Computed values

PBEsol on r²SCAN geometries run on RuTi (space group Pm-3m), Si on Ti's site, rich limits set by the pure elements or spontaneous vacancies, ignoring other compounds (remark: not checked against measurements) finished: solution energy of Si under Ru-rich conditions, relative to bulk Si = -1.91 eV, solution energy of Si under Ti-rich conditions, relative to bulk Si = -0.40 eV
detailed balance with unit sticking on optB88-vdW//rev-vdW-DF2 run on Al(N(CH3)2)2(Me-amd) adsorbed on Al/Ru-terminated RuAl(110), Me-amd: N,N'-dimethylacetamidinate (remark: the same calculation in rev-vdW-DF2 missed its lab check on binding energies) finished: base-10 logarithm of the desorption rate constant in s⁻¹ at 200 °C = -4.9, base-10 logarithm of the desorption rate constant in s⁻¹ at 300 °C = 0.0, base-10 logarithm of the desorption rate constant in s⁻¹ at 400 °C = 3.4
r²SCAN+rVV10 run on hydroxylated monoclinic ZrO2(-111) with 2.3 singly coordinated (terminal) OH, 2.3 bridging OH and 2.3 H2O per nm², reaction O-H* + Ti(OiPr)4 → O-Ti(OiPr)3* + iPrOH (first ligand exchange), surface supercell of 1.33 nm² finished: ΔZPE‡ (transition state minus adsorbed state) = -0.11 eV, ZPE(TS) − ZPE(separated reactants) = -0.08 eV, zero-point energy correction to the adsorption energy before reaction = 0.03 eV, zero-point correction to ΔE_rxn, from the separated reactants to the separated products = 0.01 eV
rev-vdW-DF2//r²SCAN+rVV10 run on clean Ge(001)-2×1, neutral Bi atom on Ge's site, 1.28 nm² cell (remark: r2SCAN+rVV10 missed its lab check) finished: ΔE_seg (L9 → L2), <0 favourable = -0.64 eV, segregation energy from the ninth to the third atomic layer (between the dimer rows), negative if favourable = -0.40 eV, segregation energy from the ninth to the third atomic layer (under a dimer row), negative if favourable = -0.40 eV, ΔE_seg (L9 → L4, trough site between dimer rows), <0 favourable = -0.34 eV, E_seg, 9th → 4th layer, under a dimer row (negative if favorable) = -0.29 eV, layer-9-to-layer-6 segregation energy, negative values favour segregation = -0.15 eV
RPBE run on copper diffusing along a symmetric Σ3 (111)[1-10] tilt boundary in FCC rhodium (remark: the same calculation in r2SCAN missed its lab check) finished: migration energy of the Cu–vacancy pair on Rh sites along [1-10] = 1.38 eV, migration energy of the Cu–vacancy pair on Rh sites along [11-2] = 1.38 eV
HSE06 run on anosovite-type tantalum(V) nitride, vanadium substitutional on tantalum, 8f site, 6-fold N coordination, ⟨d⟩ = 2.09 Å finished: nearest-neighbor V-N distance (charge state +4) = 1.79 Å, V displacement from the ideal lattice site, charge state +4 = 0.37 Å, nearest-neighbor V-N distance (charge state 0) = 1.72 Å, V displacement from the ideal lattice site, charge state 0 = 0.18 Å, nearest-neighbor V-N distance (charge state -1) = 1.86 Å, V displacement from the ideal lattice site, charge state -1 = 0.13 Å
r²SCAN on PBEsol geometries run on copper dialuminide (space group I4/mcm), randomly placed Zn atoms on Al sites, 24.8 defects per 100 lattice sites, i.e. 37% of the Al sublattice finished: electronic density of states at the Fermi energy, N(EF) = 0.32 states/(eV atom)
binary-encounter-Bethe (BEB) theory on G0W0 levels//ωB97X-D3(BJ) run on gaseous LiCp, name: (cyclopentadienyl)lithium (remark: not checked against measurements) finished: electron-impact TICS at 10 eV = 0.928 Å², electron-impact TICS at 12 eV = 1.83 Å², electron-impact TICS at 15 eV = 3.76 Å², electron-impact TICS at 20 eV = 6.88 Å², electron-impact TICS at 30 eV = 11.2 Å², electron-impact TICS at 50 eV = 14.2 Å²
r²SCAN+rVV10 with HSE06 band edges run on stibnite (antimony trisulfide), tungsten substitutional on antimony, 4c Wyckoff site, 5 S neighbors, mean distance 2.70 Å (remark: spin-orbit coupling matters here, and is left out; less sure for a partly filled d or f shell; a charge may not be stable) finished: (2+/+) defect level above the top of the valence band = 1.03 eV, (2+/+) defect level below the bottom of the conduction band = 0.80 eV, (+/0) defect level above the top of the valence band = 1.16 eV, (+/0) defect level below the bottom of the conduction band = 0.67 eV
PBEsol run on TiN (space group Fm-3m), B step (close-packed, with a triangular microfacet) on the Ti-ended (111) surface, unreconstructed, one layer high, from the vicinal (331) surface with terraces 6.0 Å wide, second lowest-energy edge termination in PBEsol at midway chemical potentials, whose least coordinated atom is Ti with 2 neighbours, with 0.33 fewer N atoms per period than the crystal and its terraces would have, for the Ti atom with 2 neighbours within 2.53 Å finished: outward relaxation perpendicular to the vicinal surface relative to the bulk-terminated position = -0.18 Å, average change from bulk in the lengths of bonds to neighboring atoms = -6.3 %, mean energy of the filled d states (EF set to zero) = -2.00 eV
HSE06 on r²SCAN geometries run on amorphous In-Ga-Zn oxide (In:Ga:Zn = 5:1:3), O atom (bonded to 2 In and 2 Zn; 2.87 Å from the defect) at an O vacancy (charge +2; the missing O was bonded to 2 In and 2 Zn; nearest metals In at 2.1 Å, Zn at 2.2 Å, In at 2.6 Å, Zn at 2.8 Å and In at 3.4 Å) (remark: such values missed their lab check; a learned potential made the glass; the sign means little, as η is near 1) finished: ¹⁷O NMR quadrupolar coupling parameter C_Q = 2.51 MHz
HSE06 run on ordered Ga0.75Al0.25P (space group P-43m), chromium substitutional on aluminum, chemically ordered alloy (remark: this method missed its lab check) finished: highest stable defect charge state = 1 e
HSE06 on r²SCAN geometries run on diamond (Fd-3m) with Bi on 1.56% of the C sites (2.8×10²¹ cm⁻³), periodic array of neutral dopants, at the undoped r2SCAN lattice, no spin-orbit coupling (remark: not checked against measurements) finished: EF relative to the CB edge (undoped host, rigid bands, equal number of added electrons) = 0.431 eV, DOS(EF) of the pristine host under equivalent rigid-band electron doping = 1e+22 per eV per cm³
RPBE//rev-vdW-DF2 run on Rh(C2H4)2* → Rh(C2H4)* + C2H4* on the (110) face of RhAl, Al/Rh-terminated, with 4.0 Al(CH3) nm⁻² preadsorbed, A = 1.01 nm² finished: difference in gas-referenced transition-state energy between the covered and clean surfaces (covered − clean) = -0.11 eV
RPBE on rescaled rev-vdW-DF2 geometries run on atomic F overlayer on TiSi(210) with mixed Si/Ti termination, axes b < c < a, 10.3 F atoms/nm² (remark: the same calculation in rev-vdW-DF2 missed its lab check on pure metals; metastable, as a structure with a displaced host atom lies lower) finished: ⟨E_ads⟩ per F, reference HF(g) − ½ H2(g), negative if exothermic = -0.76 eV
DD-PBE0 on HSE06 geometries run on aluminum nitride, silicon substitutional on aluminum next to a lithium substitutional on aluminum, charge 0, spin 1/2, about C1 symmetry, nucleus: Si with 4 N at 1.71 to 1.80 Å, part of the defect, 3.78 Å from the atom with the most spin finished: N↑ − N↓ in the atom's Voronoi cell = 0.000 electrons
r2SCAN run on planar-constrained hexagonal h-Al0.75Sc0.25N with 8.33% of the cations replaced by Zn and 8.33% by Ti, no applied stress, one SQS realization with cell contents Al28Sc12Ti4Zn4N48 (remark: not checked against measurements) finished: E − Ewz = 84.7 meV per formula unit
DD-RSH-CAM run on InAl3As4 (space group P-43m), Ta on Al's site, an ordered alloy (remark: a charge may not be stable) finished: minimum stable charge q_min = -1 e
rev-vdW-DF2 run on HCOO adsorbed on Ir(111) precovered with 1.9 (EtCp) per nm², 1.61 nm² cell (remark: this method missed its lab check on clean surfaces) finished: formation energy referenced to gas-phase H2O, CH4 and H2 = 1.18 eV
HSE06-D3(BJ)//r²SCAN+rVV10 run on Si0.5Ge0.5(100)-(2×1), with one H on each dimer atom, etch step Cl2(g) → Cl (on a further Si) + Cl (on the site's neighbour Si), with the surface's Si-Si parted, and Si-H formed (the first reaction of Cl2 near the Si-Si back bond of (*GeH)(*Si)2SiH), near the site: one Si that starts bonded to Si at 2.35, Ge at 2.38, Ge at 2.40 and Ge at 2.41 Å, 1.22 nm² cell (remark: not checked against measurements; one random arrangement of the alloy) finished: adsorption energy E_ads before reaction (negative = exothermic) = -0.30 eV, reaction energy from separated reactants to product = -1.74 eV
transition-state theory with Eckart tunneling on r²SCAN-D4//ωB97X-D3(BJ) run on gas-phase silylation reaction SiF4 + SiHCl3 → SiCl3SiF3 + HF (remark: not checked against measurements) finished: log10 k_HPL at 100 °C (k in cm³/molecule/s) = -54.0, log10 k_HPL at 200 °C (k in cm³/molecule/s) = -45.6, log10 k_HPL at 300 °C (k in cm³/molecule/s) = -40.1, log10 k_HPL at 400 °C (k in cm³/molecule/s) = -36.1
B2GP-PLYP-D3(BJ)//ωB97X-D3(BJ) run on gas-phase dissociative electron attachment e⁻ + Ta(CH2SiMe3)Cl4 → Ta(CH2SiMe3)Cl3 + Cl⁻ (remark: not checked against measurements) finished: 0 K thermochemical limit for the reaction = 0.52 eV
r²SCAN on PBEsol geometries run on scandium trialuminide (space group Pm-3m), randomly placed Cl atoms on Al sites, 12.0 defects per 100 lattice sites, i.e. 16% of the Al sublattice (remark: many defects may have changed form on relaxing) finished: electronic density of states at the Fermi energy, N(EF) = 0.39 states/(eV atom)
r²SCAN+rVV10 with HSE06 band edges run on alpha-bismuth telluride, niobium substitutional on bismuth (remark: a charge may not be stable; such peaks were too low in GaN; this method missed its lab check on levels) finished: Eem (radiative h⁺ capture, initial charge 0) = 0.37 eV